{"formula": "Pb2Rh", "sg": "No. 140", "case": "(101) face, d_slab = 8.8 Å", "xc": "PBEsol", "WF [eV]": 4.1}
{"formula": "Nb2C", "case": "(100) film, about 11 Å thick", "xc": "r2SCAN", "DOS within ~0.2 eV of EF [states/eV per atom]": 0.587}
{"formula": "CuO", "sg": "P42/mmc", "case": "(101) surface, 7.7 Å film", "xc": "r2SCAN", "DOS within ~0.2 eV of EF [states/eV per atom]": 0.686}
{"formula": "ordered W0.75Mo0.25S0.75Se1.25", "sg": "No. 156", "case": "neutral vacancy on the sulfur sublattice (VS) (site 2 of 3), supercell size: 36 atoms", "xc": "r2SCAN", "computed widest DOS gap near the Fermi level EF [eV]": 0.554, "computed HOMO-LUMO gap [eV]": 0.554}
{"formula": "LaSO", "sg": "No. 64", "case": "(110) face, d_slab = 5.4 Å", "xc": "PBEsol", "mean nearest-neighbour (NN) spacing [Å]": 2.145, "vertical distance between the film's topmost and bottommost nuclei [Å]": 4.395, "smallest interatomic separation [Å]": 2.102}
{"formula": "ordered CdS0.25Se0.25Te0.5", "sg": "No. 6", "case": "antimony on the sulfur site (SbS), site fraction 1/4", "xc": "PBEsol", "computed widest DOS gap near the Fermi level EF [eV]": 0.271, "computed HOMO-LUMO gap [eV]": 0.000}
{"formula": "ferroelectric LiNbO3", "sg": "R3c", "case": "(11-20) surface, 10.3 Å film", "xc": "PET-OMAD-S (machine-learned potential)", "specific surface energy [J m-2]": 1.1}
{"formula": "Mo2WGe4Si2", "sg": "No. 12", "xc": "SevenNet-l3i5 (machine-learned potential)", "E_f [eV atom⁻¹]": -0.2}
{"formula": "zinc-blende GaAs", "sg": "F-43m", "case": "C substituting for As, 1 in 16", "xc": "PET-OMat-S+D3(BJ) (machine-learned potential)", "energy of substitution [eV]": 2.0}
{"formula": "Ti2Hf3SiC6", "sg": "No. 157", "xc": "PET-OMAD-S (machine-learned potential)", "Debye temperature from elastic constants [K]": 431.8}
{"formula": "cubic PdSe2", "case": "(010) face, d_slab = 12.5 Å", "xc": "r2SCAN", "remark": "doubtful: it includes the strain energy of another functional's geometry", "specific surface energy [J m-2]": 0.3}
{"formula": "ordered Ta0.5Nb0.5", "case": "(100) surface slab, approx. thickness: 10 Å, orientation: {100} (parent cubic basis)", "xc": "r2SCAN", "WF [eV]": 3.6}
{"formula": "GeSb2SeTe3", "case": "sheet, under +1% of biaxial strain in its plane", "xc": "PBEsol", "computed widest DOS gap near the Fermi level EF [eV]": 0.581, "computed HOMO-LUMO gap [eV]": 0.581}
{"formula": "Al6CuRh", "sg": "No. 123", "case": "tin on the aluminum site (SnAl) (next to 9 Al and 4 Rh), site fraction 1/24", "xc": "PBE", "remark": "doubtful", "DOS within ~0.4 eV of EF [states/eV per atom]": 0.414}
{"formula": "ordered In0.5Ga0.5Se0.5Te0.5", "sg": "No. 160", "case": "two-dimensional (2D) nanosheet, 3-layer-thick film", "xc": "HSE06@PBE", "computed energy band gap [eV]": 0.7}
{"formula": "γ-GaSe", "sg": "R3m", "case": "sheet, 2 layers", "xc": "rev-vdW-DF2", "hole eff. mass (directional harmonic avg.) [m₀]": 2.044}